Computed values

compound, symmetry, measured, theory, remark, formation energy [eV/atom]
NiPtMo2, #139, -, SCAN, doubtful: it includes the strain energy of another functional's geometry, -0.20
RbY2TlS4, P-6m2, -, SCAN+rVV10, -, -1.99
BiCa3Ba3Sb2H3, #155, -, SevenNet-0 (machine-learned potential), -, -0.84
PdCa2Se, #166, -, PET-OMat-S (machine-learned potential), -, -1.19
SnZnCdSe4, #82, -, HSE06, -, -0.63
Ga4As3Bi, P-43m, -, r²SCAN, -, -0.30
Ga3Hg3TeSe2I3, #157, -, PBEsol+D4, -, -0.43
Sn3ZrS5Se3, #160, -, HSE06, -, -0.67
Ti3Se, #63, -, HSE06, -, -0.73
V2Sc2O7, #12, -, LDA, doubtful: it includes the strain energy of another functional's geometry, -3.24
Al2Co3Nb, #123, -, r²SCAN, -, -0.37
InTiF5, Imm2, -, PBEsol, -, -2.90
TaScLu5O12, #1, -, r²SCAN, -, -3.63
Cs3OI, #221, -, LDA, -, -1.67
Cd2AuNi, #160, -, r²SCAN, -, 0.11
Cu2RhSc, #123, -, PBEsol, -, -0.46
CsRb2Ir3O6, Cm, -, optB88-vdW, doubtful: it includes the strain energy of another functional's geometry, -1.06
Hf3NbCN3, Pmmm, -, r2SCAN+SOC, -, -1.54
Al4Zn3Sr, #123, -, r2SCAN+SOC, -, -0.21
La2OsPd, Amm2, -, r²SCAN, -, -0.35
MgSr2O2ClBr, #107, -, HSE06, doubtful: it includes the strain energy of another functional's geometry, -2.66
GaCuRh2, #225, -, PBEsol, -, -0.37
Ga5IrTa3, #189, -, r2SCAN+SOC, -, -0.19
dinickel silicide (Ni2Si), #225, "Ni2Si (anti-PbCl2 type, low-temperature form, Pnma): formation enthalpy = -132 kJ/mol (298 K)", RPA@r2SCAN, -, -0.27